First-principles data

Q: What does DFT-HSE06 give for tetragonal ZnGaAlS4 [#82]?
A: The computed largest Eg near the Fermi energy is 4.032 eV and the computed E_LUMO − E_HOMO is 4.032 eV.